DFT results

## Zr2Ta3Fe in R-3m
DFT-HSE06 results
near-Fermi-level density of states (DOS, window half-width ≈ 0.4 eV): 0.560 states/eV per atom

## Co21Ga2B6 in Fm-3m, Ni substituting for Co (next to 2 B), 1 in 21
DFT-HSE06 results
remark: doubtful: the cells may be in different spin or electronic states, so their differences needn't come from the stated change
near-Fermi-level density of states (DOS, window half-width ≈ 0.4 eV): 0.211 states/eV per atom
spin polarization around the Fermi energy: -19.95 %
total spin moment m<sub>s</sub> of the cell: 34.12 μB
maximum local spin moment: 2.185 μB